Computed values

Q: What does DFT-HSE06 give for MgHg2ZnTe4 (R3m, #160)?
A: The theoretical smallest direct gap is 0.797 eV.

Task: estimate the TPSS result for Pb6CdSnTe8 (P2/m) (remark: doubtful: it includes the strain energy of another functional's geometry).
Answer: formation energy -0.38 eV per atom